Computed values

Compound	Symmetry	Case	Functional	Remark	Substitution energy [eV]
In5AlAs2Sb4	P1	Te_Sb center (site 2 of 4), 1 out of 12	TM	doubtful: it includes the strain energy of another functional's geometry	-0.13
W3CoB3	Cmcm	Mo_W center (15-fold site), 1 out of 18	LDA	doubtful: it includes the strain energy of another functional's geometry	-0.17
Ta2CrS5Se	Cm	P_Se center, 1 out of 4	vdW-DF-cx	doubtful: it includes the strain energy of another functional's geometry	1.50
MgNi2	Fd-3m	Mn_Ni center, 1 out of 16	AM05	doubtful: it includes the strain energy of another functional's geometry	0.52